Simulation summary

Formula; Symmetry; System; Theory; Remark; Result
(11-20) rhombohedral BaPdNiGa surface; #160; 6.4 Å thick; r²SCAN; -; computed band gap 0.00 eV
RhPtNiAl3; P4mm; neutral N interstitial, 24-atom cell; LDA; -; density of states within about 0.4 eV of the Fermi level 0.354 states/eV per atom
In2Te; P-3m1; (0001) surface, 5.5 Å film; PBEsol; -; ionization potential 4.42 eV
tetragonal Ba2Nb5O9; #123; -; BEEF-vdW; -; density of states within about 0.4 eV of the Fermi level 0.197 states/eV per atom
monoclinic Ni3Cu; #12; neutral nickel vacancy defect (next to 4 Cu and 8 Ni), supercell size: 36 atoms, chemical potential limit: Cu-rich; r²SCAN; -; formation energy 1.44 eV
(110) tetragonal Zr2AsN surface; #123; 10.1 Å thick; r²SCAN; -; density of states within about 0.2 eV of the Fermi level 0.433 states/eV per atom
SrTl3; -; (111) film, about 8 Å thick, with Ca for the outermost Sr; LDA+SOC; -; work function 3.77 eV
orthorhombic Ca5Si2Bi; #69; neutral calcium-on-bismuth antisite, 32-atom simulation cell, with respect to the elemental phases; PET-OMAD-S (machine-learned potential); -; formation energy 4.04 eV
(001) tetragonal MnAlSi surface; #129; 11.4 Å thick; SevenNet-l3i5 (machine-learned potential); -; surface energy 0.84 J/m2
SiC; P3m1; Br substituting for C (site 5 of 5), 1 in 20; PBEsol; -; substitution energy 5.13 eV
tetradymite-type Sb2SeTe2; -; -; optB88-vdW; doubtful; computed gap between filled and empty levels 0.017 eV
orthorhombic CaMgTi4O8; #38; -; SevenNet-l3i5 (machine-learned potential); -; formation energy -2.88 eV/atom
rhombohedral BaVF6; #166; -; HSE06; -; magnetic moment 0.12 μB/atom
(010) orthorhombic LiVF4 surface; #65; 10.0 Å thick; HSE06; -; magnetic moment 0.33 μB/atom
(10-11) rhombohedral Au2SnSb2 surface; #166; 10.6 Å thick; PET-OMat-S (machine-learned potential); -; surface energy 0.56 J/m2
Ba3La4O9; R3; S substituting for O (site 3 of 3), 1 in 18; PBEsol; -; substitution energy 1.80 eV